Simulation summary

gaseous MoOCl(NEtMe)⁻, doublet, anion of: chloro(ethylmethylamido)oxomolybdenum
functional: PBE0-D3(BJ)//ωB97X-D3(BJ)
E_el(quartet) − E_el(doublet): 0.07 eV

gaseous Rh(NMe2)2, name: bis(dimethylamido)rhodium
functional: r2SCAN-D4//ωB97X-D3(BJ)
E_el(quartet) − E_el(doublet): 0.55 eV

gaseous WMe4⁻, doublet, anion of: tetramethyltungsten
functional: PBE0-D3(BJ)//ωB97X-D3(BJ)
E_el(quartet) − E_el(doublet): 0.27 eV

gaseous W(CO)(N2)⁻, doublet, anion of: carbonyl(dinitrogen)tungsten
functional: r2SCAN-D4//ωB97X-D3(BJ)
E_el(quartet) − E_el(doublet): 0.25 eV

gaseous Ti(OMe)2⁻, doublet, anion of: dimethoxotitanium
functional: ωB97M-V//ωB97X-D3(BJ)
E_el(quartet) − E_el(doublet): 0.70 eV

gaseous IrCl(NH2), name: amidochloroiridium
functional: PBE0-D3(BJ)//ωB97X-D3(BJ)
remark: a ground state's spin is unsure
E_el(quartet) − E_el(doublet): 0.03 eV

gaseous ZrEtCl⁻, doublet, anion of: chloro(ethyl)zirconium
functional: ωB97M-V//ωB97X-D3(BJ)
E_el(quartet) − E_el(doublet): 0.30 eV

gaseous OsMe4⁻, doublet, anion of: tetramethylosmium
functional: PBE0-D3(BJ)//ωB97X-D3(BJ)
E_el(quartet) − E_el(doublet): 0.35 eV

gaseous TaCl2(NH2)⁻, doublet, anion of: amidodichlorotantalum
functional: B2GP-PLYP-D3(BJ)//ωB97X-D3(BJ)
remark: a ground state's spin is unsure
E_el(quartet) − E_el(doublet): 0.21 eV

gaseous Sb(SiMe3)⁺, doublet, rearranged, cation of: (trimethylsilyl)antimony
functional: PBE0-D3(BJ)//ωB97X-D3(BJ)
E_el(quartet) − E_el(doublet): 0.28 eV

gaseous Nb(OEt)3⁻, doublet, anion of: triethoxoniobium
functional: r2SCAN-D4//ωB97X-D3(BJ)
remark: the ion is at best metastable
E_el(quartet) − E_el(doublet): 0.03 eV

gaseous PtCl4⁺, doublet, rearranged, cation of: platinum tetrachloride
functional: ωB97M-V//ωB97X-D3(BJ)
remark: a ground state's spin is unsure
E_el(quartet) − E_el(doublet): 0.36 eV

gaseous Ti(OEt)2⁻, doublet, anion of: diethoxotitanium
functional: ωB97M-V//ωB97X-D3(BJ)
E_el(quartet) − E_el(doublet): 0.69 eV

gaseous RhCl(NH2), name: amidochlororhodium
functional: r2SCAN-D4//ωB97X-D3(BJ)
remark: a ground state's spin is unsure
E_el(quartet) − E_el(doublet): -0.05 eV

gaseous IrF(CO)⁺, doublet, cation of: carbonylfluoroiridium
functional: ωB97M-V//ωB97X-D3(BJ)
E_el(quartet) − E_el(doublet): 0.17 eV

gaseous Zr(OiPr), name: isopropoxozirconium
functional: ωB97M-V//ωB97X-D3(BJ)
E_el(quartet) − E_el(doublet): 0.41 eV